DFT results

Within r²SCAN, hydrogen interstitial in low-density a-InGaZnO4 with a density of 5.24 g cm⁻³ (charge +1, hydroxyl O bonded to In at 2.02 and 2.12 Å, next O at 1.6 Å from H) (remark: a learned potential made the glass; this method's wavenumbers just missed their lab check) is found to have an O-H stretching vibration wavenumber without anharmonic correction of 3046 cm^-1, a bond length d(O-H) of 0.996 Å and a QB(H) of 0.62 e.

Within r2SCAN+rVV10, a free-standing Hf0.5Zr0.5O2 slab (parent phase: polar orthorhombic Pca21, orientation: (111), cation layers: 5) (polarization along the c axis, alternating Hf/Zr layers, coverage of 2 H2O per 45 Å² on each surface) (remark: not checked against measurements) is found to have an average M–OH distance for OH bridging 2 metal centers on the P+ side of 2.13 Å and a ⟨q_Bader⟩ for OH coordinated by 2 cations on the positive polar face of -0.69 e.

Within HSE06-D3(BJ)//r2SCAN+rVV10, the reaction N-H* + TiCl4 → N-TiCl3* + HCl at a full inhibitor layer of acetic acid (bound by AcOH + NH2* → C2H3O2* + NH3; 4.3 per nm²), less one molecule per cell, on NH2/NH-terminated amorphous Si3N4 (4.3 NH2/nm², 4.3 NH/nm²) (lateral cell area: 1.16 nm²) (remark: not checked against measurements; its edge-sharing tetrahedra may be unusually reactive; one patch of a glass that a learned potential made; the slab has a lower form) is found to have an ETS − E(separated reactants) of -0.20 eV, a ΔE‡ (from the adsorbed state) of 1.33 eV, a reaction energy with the products still adsorbed, referenced to the separated reactants of -0.52 eV and a reaction energy including product desorption, relative to the separated reactants of -0.53 eV.

Within HSE06+rVV10 on r2SCAN+rVV10 geometries, lone ruthenium adatom on suspended monolayer graphene with a carbon monovacancy (remark: not checked against measurements; leaving the opening costs more) is found to have a permeation barrier across the sheet, referenced to the landing site of 4.21 eV.

Mg replacing Al (MgAl) in α-Al2O3 (charge 0, spin 1/2, about C1 symmetry, nucleus: O with 4 Al at 1.88 to 2.04 Å, 2.46 Å from the atom with the most spin) was studied in DD-PBE0 on HSE06 geometries, where its ¹⁷O Fermi contact term equals -24.0 MHz, its electron–nuclear dipolar coupling constant T for ¹⁷O (A∥ = A_iso + 2T) equals -26.5 MHz, its e²qQ/h for ¹⁷O equals -1.09 MHz and its spin-up minus spin-down electron count in the atom's Voronoi cell equals 0.150 electrons.

SiF4 adsorbed on Mo(110), with half a layer of O in threefold hollows (2×1) (coverage 0.89 per nm², reacted: split into SiF3 (on O) and F (on Mo), 1 Si-F bond opened) was studied in vdW-DF2 (remark: not checked against measurements; other products may be lower), where its adsorption energy with surface reaction, referenced to the gas-phase molecule (exothermic negative) equals -0.53 eV.

Within transition-state theory on optB88-vdW//r2SCAN+rVV10, the reaction Si(OH)(OtBu)3 → C12H27O4Si* + H* (by O-H scission, opening one of the surface's Si-O bonds; Si(OH)(OtBu)3 = tris(tert-butoxy)(hydroxy)silane) on methylated amorphous SiO2 (a model of SiOCH), with 2.8 Si-CH3 and 1.4 OH per nm² (1.45 nm² cell, gas at 10 Pa) (remark: r2SCAN+rVV10 missed its lab check on sticking probabilities; a lower path may exist; one patch of a glass that a learned potential made; the slab may have a lower form; with estimated vibrations) is found to have a base-10 logarithm of the unimolecular rate constant from the adsorbed state in s⁻¹ at 250 °C of -2.0.

the gas-phase reaction MgMe2 + H2O → MgMe(OH) + CH4 was studied in transition-state theory on CCSD(T)//PBE0-D3(BJ) (remark: not checked against measurements; the reactants first form a complex; the barrier from the reactants' complex may be much higher), where its log10 of the rate per molecule in s⁻¹ at a co-reactant partial pressure of 100 Pa and 200 °C equals 7.0, its log10 of the rate per molecule in s⁻¹ at a co-reactant partial pressure of 100 Pa and 300 °C equals 6.4 and its log10 of the rate per molecule in s⁻¹ at a co-reactant partial pressure of 100 Pa and 400 °C equals 6.1.

a single gas-phase pair of neutral Xe and Hg atoms (energetically lowest electronic state obtained) was studied in scalar-relativistic r2SCAN, where its gap from the lowest to the next electron configuration found with the atoms 0.45 Å apart equals 0.42 eV, its gap from the lowest to the next electron configuration found with the atoms 0.5 Å apart equals 0.01 eV, its gap from the lowest to the next electron configuration found with the atoms 0.6 Å apart equals 0.91 eV, its gap from the lowest to the next electron configuration found with the atoms 0.7 Å apart equals 0.27 eV, its gap from the lowest to the next electron configuration found with the atoms 0.8 Å apart equals 0.45 eV and its gap from the lowest to the next electron configuration found with the atoms 0.9 Å apart equals 0.55 eV.

The reaction BCl3(g) → BCl2* + Cl* (dissociative adsorption) at the two atoms of one dimer (bare Si and bare Si) on otherwise saturated Cl/Si(001)-(2×1) surface (periodic cell with a 2.36 nm² cross section) was studied in transition-state theory on HSE06-D3(BJ)//r2SCAN+rVV10 (remark: r2SCAN+rVV10 missed its lab check on barriers; a barrierless path may exist), where its log10 of the first-order rate constant in s⁻¹ for barrier crossing from the adsorbed state at 800 °C equals 11.6 and its log10 of the first-order rate constant in s⁻¹ for barrier crossing from the adsorbed state at 1000 °C equals 11.7.

N on O's site in a stack of orthorhombic Hf0.5Zr0.5O2 between TiN(111) electrodes with 5.6 more O per nm² (1.5 Å from the electrode's outer plane at interface 1, at a site bonded to 2 Hf + 3 Ti, 6.3×10¹³ per cm²) was studied in GGA-PBEsol (remark: one site in one model), where its Bader electron transfer from the defect to the electrode equals -0.34 and its Bader charge on N equals -1.73 e.

Within HSE, a vacancy–Ti defect pair (VO–TiHf) in monoclinic HfO2 in P21/c, no. 14 (charge -2, spin 1, on the O site with 4 Hf at a mean 2.20 Å, about C1 symmetry, nucleus: O with 2 Hf at 1.98 to 2.06 Å and 1 Ti at 2.13 Å, 2.13 Å from the atom with the most spin) is found to have a ¹⁷O Fermi contact term of 2.20 MHz, an electron–nuclear dipolar coupling constant T for ¹⁷O (A∥ = A_iso + 2T) of -0.55 MHz, an e²qQ/h for ¹⁷O of -0.27 MHz, a η_EFG of 0.85, a spin-up minus spin-down electron count in the atom's Voronoi cell of 0.025 electrons and a s-projected spin magnetization within the atom's PAW sphere of -0.001 electrons.

the gas-phase dissociative ionization e⁻ + Ta(OMe) → Ta + OCH3⁺ (rearranged) + 2 e⁻ was studied in CCSD(T)//ωB97X-D3(BJ) (remark: not checked against measurements; includes a large, rough spin-orbit shift; spin-contaminated; an atom's spin-orbit lowering may be too small), where its minimum energy thermochemically required for the reaction at 0 K equals 11.58 eV.

Within r²SCAN, W substituting for Si at the tetragonal WSi2(110)/Ti-terminated TiN(111) coincidence interface (most stable configuration, interfacial area of 0.71 nm² per antisite, 4:9 surface-cell matching, rotated 0.2°, strains of 1.2% and 0.4% applied to TiN) (remark: an idealized interface, with no sites tried inside the TiN) is found to have a Voronoi volume of the W antisite of 14.7 Å³.

Within r2SCAN+rVV10 on rev-vdW-DF2 geometries, an ordered monolayer of the carboxylic acid C12H22O2 (R-COOH → RCOO* + ½ H2, R = undec-10-enyl) on (111) face of bare copper (1-molecule cell, 3.64 molecules/nm²) (remark: this kind of calculation missed its lab check; such changes were mostly too negative) is found to have a ΔΦ of -0.72 eV.

A Zn atom (bonded to 4 O; 3.47 Å from the defect) at interstitial H (charge +1; as a hydroxyl; nearest metals Ga at 2.3 Å, Zn at 2.6 Å, Ga at 2.7 Å, Zn at 2.9 Å and Zn at 3.1 Å) in amorphous Ga-Zn oxide (Ga:Zn = 1:5) was studied in r²SCAN (remark: not checked against measurements; a learned potential made the glass; without the cell's charged background, about 0.2 eV higher per unit of positive charge; with the core hole its sign may differ), where its Zn 1s BE shift (initial state only) vs. mean Zn BE of the defect-free film equals -0.28 eV and its Zn 1s BE shift (initial state only, same atom, defective minus pristine) equals 0.11 eV.